Simulation summary

## tetragonal SrTiO3 (space group I4/mcm), Co on Ti's site, charge -1, spin 2, about C1 symmetry, nucleus: Ti with 6 O at 1.84 to 2.04 Å, 3.87 Å from the atom with the most spin, mean of 3 alike
PBEsol on HSE06 geometries results
remark: hardly checked against measurements for such a metal; the ground state is unsure; some of the distortion may be the host's own
isotropic part of the ⁴⁷Ti hyperfine tensor: -1.87 MHz
⁴⁷Ti anisotropic hyperfine coupling b (A∥ = a + 2b): -0.33 MHz

## beta-gallium(III) oxide (space group C2/m), Ga-site Tc, charge +3, spin 1/2, on the Ga site with 4 O at a mean 1.84 Å, about Cs symmetry, nucleus: Ga with 6 O at 1.90 to 2.23 Å, 3.55 Å from the atom with the most spin, mean of 2 alike
r²SCAN on HSE06 geometries results
remark: the isotropic part lacks core polarization; in a test radical the isotropic part was over 25% off the all-electron value
⁶⁹Ga isotropic hyperfine coupling: 31.0 MHz
axial hyperfine coupling constant b of ⁶⁹Ga (with A∥ = a + 2b): 2.42 MHz